Computed values

TaMoSeTe3, sheet, +1% uniaxial strain in its plane, at right angles to a shortest lattice vector by r2SCAN meta-GGA → lattice constant a 3.576 Å, lattice constant b 6.259 Å, mean distance to the nearest neighbour 2.662 Å, height between the outermost atoms 3.682 Å, shortest distance from Ta to its first shell of neighbours 2.543 Å, longest distance from Ta to its first shell of neighbours 2.794 Å